First-principles data

With rev-vdW-DF2, we obtain for the band of the symmetric Hf-O stretch of O bonded to two Hf (mixed with the skeletal bend at Hf bonded to three Cl and two O; one mode per cell) at the reacting site after the step Hf-O-H* + HfCl4 → Hf-O-HfCl3* + HCl (earlier: HfCl4 binds at O-H and loses Cl as HCl, then H2O replaces the grafted group's Cl with OH, releasing HCl (three times)) on α-cristobalite SiO2(101) with 4.9 single silanols per nm² (1.6 nm² cell) (remark: not checked against measurements; the product may have lower forms; less sure, as it couples to atoms that were held) an infrared band strength per cell for out-of-plane polarisation of 15 km/mol.